Crystal  Symmetry  System  Theory  Remark  Result
BiAlTe  Pnma, orthorhombic  -  LAK  -  atomic volume 36 Å^3/atom
AlMnSc<sub>2</sub>O<sub>6</sub>  R3, rhombohedral  -  HSE  -  theoretical VBM–CBM gap 0.0 eV
YCdAl4  F-43m  -  HSE  -  theoretical VBM–CBM gap 0.0 eV
Hf<sub>3</sub>VS<sub>4</sub>Te<sub>4</sub>  P3m1, trigonal  +3.6% shear strain between [11-20] and [0001]  PBEsol+DMFT  -  largest screened d-shell local moment in the paramagnetic phase 1.258 μB; highest instantaneous on-site magnetic moment of the d electrons 2.219 μB; m*/m<sub>band</sub> 2.117
NbW2O6  P42/mnm  -  mBEEF  doubtful: it includes the strain energy of another functional's geometry  formation energy from the elements -2.2 eV/atom
CdPbSn<sub>2</sub>S<sub>4</sub>  Cmmm, orthorhombic  -  GGA-PBEsol  without LO-TO splitting  maximum zone-center phonon frequency (no LO-TO splitting) 242 cm-1
Ni<sub>5</sub>Co<sub>2</sub>Ru<sub>2</sub>  C2/m, monoclinic  -  GGA-PBEsol  -  net magnetic moment μ 0.5 Bohr magnetons per atom
ordered CuIn<sub>0.5</sub>Al<sub>0.5</sub>O<sub>2</sub>  P2/m, monoclinic  +1% biaxial strain in the (100) plane  r²SCAN  -  atomic volume 12 Å^3/atom
SnGaYSi  P4/mmm, tetragonal  -  r²SCAN  -  density 5.997 g/cm³; average nearest-neighbor distance 2.897 angstrom; unit-cell parameter a 4.315 angstrom; length of lattice vector c 9.083 angstrom; average nearest-neighbor distance at the 12-coordinate Sn site 3.294 angstrom
Hg3Be2S5  R3m  -3% uniaxial strain along [0001]  GGA-PBEsol  -  theoretical smallest direct gap 0.317 eV
ordered Hf<sub>0.25</sub>Zr<sub>0.75</sub>O<sub>2</sub>  C222, orthorhombic  -  r²SCAN  -  formation energy from the elements -3.8 eV/atom
potassium hexafluorobismuthate  R-3, rhombohedral  -  HISS  -  lowest optical-branch frequency at the BZ center (negative for an imaginary mode) 62.47 cm-1
In<sub>2</sub>Ca<sub>3</sub>Ge<sub>4</sub>  C2/m, monoclinic  -  r²SCAN  -  atomic volume 24 Å^3/atom
TiNbGa2As2  P4mm  -  PET-OMAD-S (machine-learned potential)  -  atomic volume 16 Å^3/atom
TlRh<sub>2</sub>Nb<sub>2</sub>Sb  I-42d, tetragonal  -  DFT-LDA  doubtful: it includes the strain energy of another functional's geometry  formation energy from the elements -0.3 eV/atom
C<sub>6</sub>H<sub>14</sub>N<sub>8</sub>NiO<sub>2</sub>  P2<sub>1</sub>/c, monoclinic  -  rev-vdW-DF2  doubtful  hole eff. mass (directional harmonic avg.) 8.189 m0
BaTa2Se2S4  Cm  at 2 GPa  HSE  -  theoretical smallest direct gap 1.759 eV; hole eff. mass (directional harmonic avg.) 0.472 m0
SnAg<sub>2</sub>BaSe<sub>3</sub>Te  P1, triclinic  -3% biaxial strain in the (001) plane  HSE  -  strong-absorption edge at α = 10 × 10⁴ cm⁻¹ 2.570 eV; reflectivity at 589 nm 24.96 %; index of refraction n for 589 nm light 2.995; extinction coefficient at 589 nm 0.076; index of refraction n for 193 nm light 2.006; extinction coefficient at 193 nm 1.834
Pd4Al  I4/m  -  MS-PBEl  -  N(E) within ~0.2 eV of E<sub>F</sub> 0.645 states/eV per atom
Al4NPAs2  P3m1  at 2 GPa  LAK  -  theoretical VBM–CBM gap 0.5 eV
ordered HfTe<sub>0.25</sub>Se<sub>0.75</sub>  P1, triclinic  -  r²SCAN  -  theoretical VBM–CBM gap 0.0 eV
TcRb<sub>3</sub>O<sub>4</sub>  I-42m, tetragonal  +1% uniaxial strain along [100]  HSE  -  atomic volume 22 Å^3/atom
ordered Zr<sub>0.5</sub>Ti<sub>0.5</sub>Co  Fm-3m, cubic  -1.6% biaxial strain in the (111) plane  N12  -  N(E) within ~0.2 eV of E<sub>F</sub> 1.278 states/eV per atom; average Fermi velocity 2.843 10⁵ m/s; degree of spin polarisation around E<sub>F</sub> -6.59 %; maximum spin magnetic moment on a single atom 0.498 μB; elastic strain energy 3.076 meV/atom; average in-plane stress (tensile positive) -1.500 GPa
MgTi2C  R-3m  -  SevenNet-0 (machine-learned potential)  -  bulk modulus K 83 GPa
SnPb<sub>2</sub>I<sub>6</sub>  R-3m, rhombohedral  -  DFT-LDA  -  theoretical smallest direct gap 1.969 eV
Ni5PtSi3  Amm2  -  BLYP  doubtful: it includes the strain energy of another functional's geometry  formation energy from the elements -0.3 eV/atom
MnCuSn  I4mm  at 8 GPa  DFT-LDA  -  atomic volume 14 Å^3/atom
VKSe<sub>2</sub>  P6<sub>3</sub>/mmc, hexagonal  -  MS2  doubtful: it includes the strain energy of another functional's geometry  formation energy from the elements -0.9 eV/atom
ordered Mg<sub>0.25</sub>Hg<sub>0.5</sub>Zn<sub>0.25</sub>Te  I-4, tetragonal  on the lattice of CdHg2ZnTe4  HSE  -  theoretical VBM–CBM gap 1.2 eV
Cu<sub>4</sub>MnS<sub>5</sub>  I-4, tetragonal  +2% biaxial strain in the (001) plane, other dimensions held  MACE-MPA-0 (machine-learned potential)  -  elastic strain energy 6.396 meV/atom; average in-plane stress (tensile positive) 2.746 GPa
LuTaSe4  P2/c  -  GGA-PBEsol  -  hole eff. mass (directional harmonic avg.) 0.255 m0
FeCaOTe  P2<sub>1</sub>/m, monoclinic  -1% biaxial strain in the (001) plane  r²SCAN  -  unit-cell parameter a 4.050 angstrom; b-axis length 6.165 angstrom; length of lattice vector c 6.767 angstrom; density 4.934 g/cm³; average nearest-neighbor distance 2.289 angstrom; min. Ca–1NN distance 2.302 angstrom